## ZrMoN₂ [P6̄m2, No. 187], (112̄0) facet, 8.9 Å thick film
DFT-PBEsol results
D(E) averaged from about 0.2 eV below to about 0.2 eV above EF: 0.662 states/eV per atom

## AsPV₂O₈ [Amm2, No. 38]
revTPSS results
highest spin moment of any atom: 1.822 Bohr magnetons

## CoNi2Si6 [Immm], neutral Co vacancy, 36-atom cell
DFT-PBEsol results
D(E) averaged from about 0.4 eV below to about 0.4 eV above EF: 0.244 states/eV per atom

## HfSnS₂Se₂ [Pm, No. 6]
SevenNet-0+D3(BJ) (machine-learned potential) results
remark: without LO-TO splitting
highest Γ-point phonon frequency: 292 1/cm